DFT results

According to HISS, a sheet of V2MoSe6 (space group C2/m) (2 layers) has a workfunction of 5.41 eV.